Within HSE03, KSbTe2 [R3m, #160] is found to have a calculated E_g (direct) of 1.586 eV.